We ran r²SCAN+rVV10 on the etch step (*O)3SiF + CF2(g) → (*O)2SiF-CF2-*O (CF2 inserting into the Si-O back bond) on amorphous SiO2 slab terminated with OH at an areal density of 4.1 nm⁻² (at a site with one Si that starts bonded to F at 1.56, O at 1.61, O at 1.62 and O at 1.63 Å, whose 1.61 Å bond breaks, 1.45 nm² cell) (remark: one patch of a glass that a learned potential made; one site of one small amorphous model; the surface is metastable, as it has a lower form) and found that its change in the cell's outward dipole (with the products adsorbed, from the surface before the step) is -0.04 e Å.
We ran hybrid DFT (HSE06) on the N-H pair (N(i)–H(i)) in m-HfO2 (charge -1, spin 1/2, about C1 symmetry, nucleus: Hf with 7 O at 2.05 to 2.33 Å and 1 N at 2.28 Å, 2.28 Å from the atom with the most spin) (remark: this charge is never the stable one) and found that its net spin on the atom (in its Voronoi cell) is 0.005 electrons, its net s spin on the atom (in its PAW sphere) is -0.001 electrons, its net p spin on the atom (in its PAW sphere) is 0.001 electrons and its net d spin on the atom (in its PAW sphere) is 0.005 electrons.
We ran ωB97X-D3(BJ) on gaseous RhI3⁺ (doublet, rearranged, cation of: rhodium triiodide) (remark: a ground state's spin is unsure) and found that its Hirshfeld charge on the Rh atom is 0.35 e, its least positive Hirshfeld charge on one I atom is 0.15 e, its most positive Hirshfeld charge on one I atom is 0.35 e, its Hirshfeld spin population on the Rh atom is 1.04, its lowest Hirshfeld spin population on one I atom is -0.02 and its highest Hirshfeld spin population on one I atom is -0.01.
We ran ωB97M(2)//PBE0-D3(BJ) on the gas-phase reaction [Nb(OMe)5]2 → 2 Nb(OMe)5 (remark: not checked against measurements) and found that its dissociation enthalpy at 298 K is 150.6 kJ/mol.
When gaseous BaCp2 is calculated with PBE0-D3(BJ), the dipole moment is 4.17 D, the HOMO energy is -5.87 eV, the theoretical HOMO-LUMO gap is 4.83 eV, the zero-point energy is 433.9 kJ/mol, the standard entropy at 298 K is 444 J/(mol K) and the harmonic wavenumber of the strongest infrared band is 765 cm-1.
We ran r²SCAN+rVV10 on 2-atom In cluster on H-covered Si(100)-(2×1), each dimer atom bearing one H (most stable horizontal arrangement) (remark: the flat form isn't level) and found that its shortest In-In distance within the cluster is 3.41 Å, its shortest distance to a surface H atom is 2.03 Å, its net Bader charge on the cluster is 0.79 e, its net Hirshfeld spin moment on the cluster is 0.0 μB and its adhesion energy against the free cluster frozen in this shape (positive if bound) is 1.47 eV.
We ran DD-PBE0 on HSE06 geometries on the F-F pair (F(i)–F(i)) in c-In2O3 (charge -1, spin 1/2, about C1 symmetry, nucleus: In with 6 O at 2.07 to 2.21 Å, 2.13 Å from the atom with the most spin) (remark: the isotropic part lacks core polarization) and found that its isotropic ¹¹⁵In hyperfine coupling a is -93.0 MHz and its axial ¹¹⁵In hyperfine coupling b (A∥ = a + 2b) is -2.07 MHz.
When AlF2(NH2) → AlF2 + NH2 (gas phase) is calculated with ωB97M-V//ωB97X-D3(BJ) (remark: not checked against measurements), the bond dissociation energy at 0 K is 4.67 eV.